Calculated properties

DFT-LDA predicts that the OsPt4 (10-11) surface in R-3m (film thickness 9.5 Å) has a DOS within ~0.2 eV of E_F of 1.278 states/eV per atom.